Calculated properties

When a Cl atom (in ClF; bonded to F, and to Ru of the surface) of reacted ClF3 (split into ClF2 (on Ru) and F (on Ru)) on Ru(0001), with a full layer of H in fcc hollows (coverage 0.99 per nm²) is calculated with r²SCAN+rVV10 (remark: other products may be lower), the length of the Cl–F bond is 1.72 Å, the length of the Cl-Ru bond to the substrate is 2.60 Å and the height relative to the topmost heavy atom of the surface before adsorption is 2.6 Å.
We ran r²SCAN+rVV10 on a Cl atom (bonded to F) of gaseous chlorine monofluoride (ClF) (single molecule in vacuum) and found that its length of the Cl–F bond is 1.63 Å.